r2SCAN gives orthorhombic TmNiGa₄ (#63) a mean Bader charge (Tm) of 1.56 e, a mean Bader charge (Ni) of -0.77 e and a mean Bader charge (Ga) of -0.20 e.
r2SCAN gives monoclinic Mg₂In₆Bi (#12) a mean Bader charge (Mg) of 1.38 e, a mean Bader charge (In) of -0.32 e and a mean Bader charge (Bi) of -0.82 e.
r2SCAN gives orthorhombic Y₂Ga₄Al₃ (#64) a mean Bader charge (Y) of 1.55 e, a mean Bader charge (Ga) of -1.42 e and a mean Bader charge (Al) of 0.85 e.
r2SCAN predicts that Ti2Zn17 (R-3m) has a mean Bader charge (Ti) of 1.25 e and a mean Bader charge (Zn) of -0.15 e.
r2SCAN predicts that AgZn6Ga8 (R-3) has a mean Bader charge (Ag) of -0.52 e, a mean Bader charge (Zn) of 0.02 e and a mean Bader charge (Ga) of 0.05 e.
r2SCAN gives Pd2PtCu4 (Immm) a mean Bader charge (Pd) of -0.22 e, a mean Bader charge (Pt) of -0.57 e and a mean Bader charge (Cu) of 0.25 e.
r2SCAN gives monoclinic Ba₂Pd₆AuGe (#12) a mean Bader charge (Ba) of 1.33 e, a mean Bader charge (Pd) of -0.40 e, a mean Bader charge (Au) of -0.57 e and a mean Bader charge (Ge) of 0.31 e.
r2SCAN+rVV10 gives trigonal CsAgSnCl₆ (#149) a mean Bader charge (Cs) of 0.90 e, a mean Bader charge (Ag) of 0.64 e, a mean Bader charge (Sn) of 2.15 e and a mean Bader charge (Cl) of -0.61 e.
r2SCAN+rVV10 predicts that BiPS4 (P21/c) has a mean Bader charge (Bi) of 1.44 e, a mean Bader charge (P) of 1.55 e and a mean Bader charge (S) of -0.75 e.
r2SCAN gives cubic Sc₃ZnC (#221) a mean Bader charge (Sc) of 1.53 e, a mean Bader charge (Zn) of -2.16 e and a mean Bader charge (C) of -2.41 e.
r2SCAN+U gives monoclinic Na₂Sr₃NpO₆ (#12) a mean Bader charge (Na) of 0.86 e, a mean Bader charge (Sr) of 1.53 e, a mean Bader charge (Np) of 2.41 e and a mean Bader charge (O) of -1.45 e.
r2SCAN predicts that tetragonal PdAu₂Bi (#123) has a mean Bader charge (Pd) of -0.03 e, a mean Bader charge (Au) of -0.36 e and a mean Bader charge (Bi) of 0.75 e.